DFT results

Sn3GeO8 [Pmmm] | mBJ | theoretical band gap 2.04 eV
Al8P7As [Pmm2], uniaxial strain ε = +1% along [010] | PBE0@PBE | theoretical band gap 2.84 eV